{"compound": "SnTe", "space_group": "I4/mmm", "method": "LDA", "electronic density of states near the Fermi level (within about 0.2 eV) [states/eV per atom]": 0.189, "mean carrier speed at the Fermi energy [10⁵ m/s]": 5.002}
{"compound": "Mg2Sc6O", "space_group": "Fm-3m", "method": "LDA", "electronic density of states near the Fermi level (within about 0.2 eV) [states/eV per atom]": 1.071}
{"compound": "Ti₂MoNi", "space_group": "Fm-3m", "method": "r²SCAN", "electronic density of states near the Fermi level (within about 0.2 eV) [states/eV per atom]": 0.489, "mean carrier speed at the Fermi energy [10⁵ m/s]": 3.492}
{"compound": "Au₂AgSn₄", "space_group": "R-3m", "system": "using the Pt₂AgSn₄ cell parameters", "method": "AM05", "electronic density of states near the Fermi level (within about 0.2 eV) [states/eV per atom]": 0.386}
{"compound": "In₂S₂Te", "space_group": "R3m", "system": "-2.25% strain applied along the [0001] axis", "method": "r2SCAN+D3(BJ)", "electronic density of states near the Fermi level (within about 0.2 eV) [states/eV per atom]": 0.222, "strain energy [meV atom⁻¹]": 1.326, "applied uniaxial stress (σ > 0 for tension) [GPa]": -0.816}
{"compound": "TiAuNiGa", "space_group": "F-43m", "method": "r²SCAN", "electronic density of states near the Fermi level (within about 0.2 eV) [states/eV per atom]": 0.574, "mean carrier speed at the Fermi energy [10⁵ m/s]": 4.222}
{"compound": "VRu₃", "space_group": "P6₃/mmc", "system": "shear strain of +3.6% between the [0001] and [11-20] directions", "method": "HSE", "electronic density of states near the Fermi level (within about 0.2 eV) [states/eV per atom]": 1.035}
{"compound": "Nb3Ru", "space_group": "Cmcm", "system": "+1% biaxial strain in the (001) plane", "method": "r²SCAN", "electronic density of states near the Fermi level (within about 0.2 eV) [states/eV per atom]": 0.571, "strain energy [meV atom⁻¹]": 2.857, "mean biaxial stress (tension positive) [GPa]": 2.992}
{"compound": "SrNiRuGe2", "space_group": "I-4m2", "system": "-0.8% biaxial strain in the (100) plane", "method": "GGA-PBEsol", "electronic density of states near the Fermi level (within about 0.2 eV) [states/eV per atom]": 0.389, "strain energy [meV atom⁻¹]": 1.197, "mean biaxial stress (tension positive) [GPa]": -1.238}
{"compound": "Ti₂MnRh₂AuGa₂", "space_group": "P-4m2", "system": "using the Ti₂MnRh₂CuGa₂ cell parameters", "method": "r²SCAN", "electronic density of states near the Fermi level (within about 0.2 eV) [states/eV per atom]": 0.329, "G_H [GPa]": 86.16, "VRH-averaged elastic modulus E [GPa]": 231.9, "elastic constant C11 [GPa]": 384.9, "elastic constant C12 [GPa]": 142.5, "elastic constant C13 [GPa]": 219.3}
{"compound": "NbAu₆Zn", "space_group": "P4/mmm", "method": "MGGAC", "electronic density of states near the Fermi level (within about 0.2 eV) [states/eV per atom]": 0.433}
{"compound": "LuCu₂As₂", "space_group": "P-3m1", "method": "GGA-PBEsol", "electronic density of states near the Fermi level (within about 0.2 eV) [states/eV per atom]": 0.397}
{"compound": "NaFe₂Sb₂", "space_group": "I4/mmm", "system": "-0.8% strain applied along the [100] axis", "method": "GGA-PBEsol", "electronic density of states near the Fermi level (within about 0.2 eV) [states/eV per atom]": 0.496, "spin polarization around the Fermi energy [%]": 3.98, "max. atomic spin moment m_s [μB]": 2.059, "strain energy [meV atom⁻¹]": 0.080, "applied uniaxial stress (σ > 0 for tension) [GPa]": -0.130}
{"compound": "LaY₂RhPd₂Al₃", "space_group": "Amm2", "system": "-3% strain applied along the [001] axis", "method": "GGA-PBEsol", "electronic density of states near the Fermi level (within about 0.2 eV) [states/eV per atom]": 0.628}
{"compound": "CrCoPt2", "space_group": "P4/mmm", "method": "HSE12s", "remark": "doubtful: the cell isn't fully relaxed", "electronic density of states near the Fermi level (within about 0.2 eV) [states/eV per atom]": 0.606, "spin polarization around the Fermi energy [%]": 28.29, "max. atomic spin moment m_s [μB]": 3.683}
{"compound": "Ti₅Se₄", "space_group": "I4/m", "method": "r²SCAN", "electronic density of states near the Fermi level (within about 0.2 eV) [states/eV per atom]": 0.718}
{"compound": "hematite (Fe₂O₃)", "system": "at a pressure of 10 GPa", "method": "r²SCAN", "remark": "doubtful: the run may have ended in a false, metastable or unconverged electronic or spin state", "electronic density of states near the Fermi level (within about 0.2 eV) [states/eV per atom]": 0.234, "spin polarization around the Fermi energy [%]": -100, "max. atomic spin moment m_s [μB]": 0.965, "experiment": "Fe2O3 (α, R-3c) at ambient pressure: ordered moment 4.9 μB (for Fe, 4.2 K)"}
{"compound": "La₂Nb₂C₃", "space_group": "C2/m", "method": "vdW-DF2", "electronic density of states near the Fermi level (within about 0.2 eV) [states/eV per atom]": 0.756}
{"compound": "CuInSn6", "space_group": "R-3", "system": "-3.6% uniaxial strain along [1-100], other dimensions held", "method": "BEEF-vdW", "electronic density of states near the Fermi level (within about 0.2 eV) [states/eV per atom]": 0.504}
{"compound": "MnIrCoAl", "space_group": "P4/nmm", "method": "LDA", "electronic density of states near the Fermi level (within about 0.2 eV) [states/eV per atom]": 0.675, "spin polarization around the Fermi energy [%]": 87.36, "max. atomic spin moment m_s [μB]": 2.856}
{"compound": "TaPt₆Sn", "space_group": "P4/mmm", "method": "OFR2", "electronic density of states near the Fermi level (within about 0.2 eV) [states/eV per atom]": 0.522}
{"compound": "Ni₂AuSn₄", "space_group": "R-3m", "system": "(11-20) biaxial strain, ε = +2.4%", "method": "r²SCAN", "electronic density of states near the Fermi level (within about 0.2 eV) [states/eV per atom]": 0.382, "strain energy [meV atom⁻¹]": 11.31, "mean biaxial stress (tension positive) [GPa]": 3.594}
{"compound": "TiMoReS6", "space_group": "P3m1", "system": "on the lattice of TiMoReSe6", "method": "PBEsol+SOC", "remark": "doubtful", "electronic density of states near the Fermi level (within about 0.2 eV) [states/eV per atom]": 0.474, "max. atomic spin moment m_s [μB]": 0.036}
{"compound": "YTaGe", "space_group": "P4/nmm", "method": "LDA (VWN)", "remark": "doubtful: the average over energy may be far from the value at the Fermi level itself, and can even change the other way", "electronic density of states near the Fermi level (within about 0.2 eV) [states/eV per atom]": 1.003}
{"compound": "W₃Si₂", "space_group": "P4/mbm", "system": "+2% (001) biaxial strain, out-of-plane dimension fixed", "method": "optB86b-vdW", "electronic density of states near the Fermi level (within about 0.2 eV) [states/eV per atom]": 0.554}
{"compound": "YbCo₂Ga₂", "space_group": "I4/mmm", "system": "(001) biaxial strain, ε = -3%", "method": "r2SCAN+rVV10", "remark": "doubtful: the average over energy may be far from the value at the Fermi level itself, and can even change the other way", "electronic density of states near the Fermi level (within about 0.2 eV) [states/eV per atom]": 1.724}
{"compound": "Nb₅CuAl₄", "space_group": "P4/mmm", "method": "BEEF-vdW", "electronic density of states near the Fermi level (within about 0.2 eV) [states/eV per atom]": 0.619}
{"compound": "MnAl", "space_group": "Pm-3m", "system": "-1.5% strain applied along the [111] axis", "method": "r²SCAN", "electronic density of states near the Fermi level (within about 0.2 eV) [states/eV per atom]": 0.515, "mean carrier speed at the Fermi energy [10⁵ m/s]": 5.612, "spin polarization around the Fermi energy [%]": -34.56, "max. atomic spin moment m_s [μB]": 3.160, "experiment": "unstrained MnAl (τ, P4/mmm): ordered moment 1.94 μB (for Mn)"}
{"compound": "PbZn3SeTe3", "space_group": "Amm2", "system": "on the lattice of HgZn3SeTe3", "method": "LDA", "electronic density of states near the Fermi level (within about 0.2 eV) [states/eV per atom]": 0.245}
{"compound": "TaNbMn₂Cr₂", "space_group": "Imm2", "method": "v2-sregTM", "electronic density of states near the Fermi level (within about 0.2 eV) [states/eV per atom]": 1.084, "spin polarization around the Fermi energy [%]": 22.45, "max. atomic spin moment m_s [μB]": 1.368}
{"compound": "Zr₆PdSe₂", "space_group": "P-62m", "system": "at a pressure of 5 GPa", "method": "HSE", "electronic density of states near the Fermi level (within about 0.2 eV) [states/eV per atom]": 0.375}
{"compound": "TiNb₂Mn₃", "space_group": "P4/mmm", "method": "LDA+SOC", "remark": "doubtful: the average over energy may be far from the value at the Fermi level itself, and can even change the other way", "electronic density of states near the Fermi level (within about 0.2 eV) [states/eV per atom]": 0.781}